1. near-interface trivalent germanium (two Ge back bonds, one O back bond), Al2O3 on Ge(001), 0.9 Å into the Ge from interface 1, the upper (001) face of Ge against Al2O3, total charge +1, reaction: Ge-H → bare Ge + H in a nearby bond: r2SCAN meta-GGA (remark: one path at one site in one model; the bonds that change differ from those named; an end point may not be fully relaxed; not checked against measurements) final-state energy relative to the neutral passivated site and a hole at the Ge valence-band maximum 0.87 eV